Computed values

rev-vdW-DF2//r2SCAN+rVV10 predicts that the reaction NH3(g) → NH2* + H* (dissociative adsorption) at the two atoms of one dimer (bare Si and bare Si) on silicon (001)-2x1 passivated with chlorine except at the sites involved (periodic cell with a 2.36 nm² cross section) (remark: not checked against measurements) has a reactant E$_{ad}$ (negative for exothermic adsorption) of -1.88 eV and an E(product) − E(separated reactants) of -2.39 eV.

RPBE//r2SCAN+rVV10 predicts that the reaction NH2* + aniline → NHPh* + NH3 (surface group's replacement) on NH$_{2}$-covered α-cristobalite SiO$_{2}$(101) (coverage 4.9 nm⁻²) (periodic cell with a 1.63 nm² cross section) (remark: not checked against measurements; the surface is metastable, as it has a lower form) has a reactant E$_{ad}$ (negative for exothermic adsorption) of 0.07 eV, a reaction energy after byproduct desorption, relative to the separated reactants of 0.19 eV, an energy of the adsorbed products relative to the separated reactants, prior to desorption of 0.11 eV and a desorption energy of the gas-phase product of 0.08 eV.